formula; space group; case; functional; calculated energy band gap [eV]
Ba2Mg6In; C2/m; (100) surface, 5.3 Å film; optB88-vdW; 0.00
(010)-oriented In2AlSb3 surface; Cmc21, no. 36; 9.1 Å thick; HISS; 0.00
AgBSe2; I-42d, no. 122; -; HSE06; 2.64
BaSrSn2Zn2Sb4; Cm, no. 8; -; HSE06; 0.00